A surface Ge atom (bonded to H and 2 Ge, and to Mo of the adsorbate; 0.1 Å above the adsorbate-free surface's top heavy atom) beside reacted MoO2Cl2 (inserted into a surface Ge-Ge bond) on Ge(100)-(2×1):H with H–Ge–Ge–H dimers (coverage 0.78 per nm²) was studied in r²SCAN+rVV10 (remark: other products may be lower), where its r(Ge-H) equals 1.54 Å, its germanium–germanium bond length equals 2.45 Å and its Ge–Mo bond length to the adsorbate equals 2.64 Å.